Calculated properties

[r²SCAN+rVV10] slab model of the monoclinic HfO2 (-111) surface (P21/c, free-standing, 6 cation layers), bare, doped with 2 N for O and 1 O vacancy per 44 Å² cell, dopants in the outermost cation layer (remark: not checked against measurements; the k-mesh can miss a band edge): ionisation energy at the face closer to the dopants = 5.90 eV, VBM depth below the far-side vacuum level = 6.27 eV, electron affinity of the surface near the dopants = 2.37 eV, far-side electron affinity = 2.74 eV, theoretical energy gap (counting any surface states) = 3.53 eV
[r²SCAN+rVV10] slab model of the monoclinic ZrO2 (-101) surface (P21/c, free-standing, 3 cation layers), bare (remark: not checked against measurements; the film left that phase as it relaxed, and what it became depends on the search; the k-mesh can miss a band edge): mean ionization potential (IP) of the top and bottom surfaces = 7.12 eV, electron affinity averaged over both surfaces = 2.94 eV, theoretical energy gap (counting any surface states) = 4.18 eV